Simulation summary

Crystal & System & Functional & Remark & Result \\
\hline
bare NiAl(110) & ordered monolayer of the amine C6H7N (R-NH2 → RNH2*, R = phenyl), 3.46 molecules per nm², 2 per cell & BEEF-vdW on rev-vdW-DF2 geometries & this kind of calculation missed its lab check; such changes were mostly too negative & Φ$_{coated}$ − Φ$_{uncoated}$ -1.91 eV \\
hydroxylated α-Al$_{2}$O$_{3}$(1-102) (terminal OH: 4.1 per nm², bridging OH: 4.1 per nm²) & ordered monolayer of the aminosilane C8H21NSi (O-H* + R-SiMe2(NMe2) → O-SiMe2R* + HNMe2, R = butyl), 2-molecule cell, 2.74 molecules/nm² & BEEF-vdW on rev-vdW-DF2 geometries & this kind of calculation missed its lab check; such changes were mostly too negative & ΔWF upon coating (vacuum-level offset, band bending not included) 0.23 eV \\
4H-SiC(0001) slab whose top Si atoms each carry one OH & ordered monolayer of the silanetriol C11H24O3Si (O-H* + R-Si(OH)3 → O-Si(OH)2R* + H2O, R = undec-10-enyl), 1-molecule cell, 4.07 molecules/nm² & rev-vdW-DF2 & this kind of calculation missed its lab check; on the hexagonally stacked one of this polytype's two terraces; such changes were mostly too negative; the silanes aren't cross-linked; the uncoated slab has two close forms, which differ in work function & ΔWF upon coating (vacuum-level offset, band bending not included) 1.23 eV \\
adsorbate-free rutile-type GeO$_{2}$(110) & ordered monolayer of the carboxylic acid C5H10O2 (R-COOH → RCOO* + H*, R = butyl, H* on a surface anion), 3-molecule cell, 4.2 molecules/nm² & BEEF-vdW on rev-vdW-DF2 geometries & this kind of calculation missed its lab check; sensitive to the slab's thickness; such changes were mostly too negative; protons moved, so the layer isn't quite the equation's product & ΔWF upon coating (vacuum-level offset, band bending not included) -2.48 eV \\
clean wz-ZnO(10-10) surface & ordered monolayer of the carboxylic acid C12H24O2 (R-COOH → RCOO* + H*, R = undecyl, H* on a surface anion), 3-molecule cell, 4.47 molecules/nm² & optB88-vdW on rev-vdW-DF2 geometries & this kind of calculation missed its lab check; such changes were mostly too negative & ΔWF upon coating (vacuum-level offset, band bending not included) -0.58 eV \\
clean Cu(110) single-crystal surface & ordered monolayer of the phosphonic acid C12H27O3P (R-PO(OH)2 → RPO3H* + ½ H2, R = dodecyl), 1-molecule cell, 3.72 molecules/nm² & BEEF-vdW on rev-vdW-DF2 geometries & this kind of calculation missed its lab check; such changes were mostly too negative; a thicker slab binds a little more weakly & Φ$_{coated}$ − Φ$_{uncoated}$ -0.55 eV \\
bare Ta(110) & ordered monolayer of the carboxylic acid C13H26O2 (R-COOH → RCOO* + ½ H2, R = dodecyl), 5.21 molecules per nm², 2 per cell & optB88-vdW on rev-vdW-DF2 geometries & this kind of calculation missed its lab check; such changes were mostly too negative; noisy by about 0.05 eV; a carboxylate has bent over, and binds through its carbon too & Φ$_{coated}$ − Φ$_{uncoated}$ -1.23 eV \\
bare Al(111) & ordered monolayer of the carboxylic acid C9H18O2 (R-COOH → RCOO* + ½ H2, R = octyl), 4.15 molecules per nm², 2 per cell & optB88-vdW on rev-vdW-DF2 geometries & this kind of calculation missed its lab check; such changes were mostly too negative; noisy by about 0.05 eV; a thicker slab binds a little more weakly & Φ$_{coated}$ − Φ$_{uncoated}$ -1.61 eV \\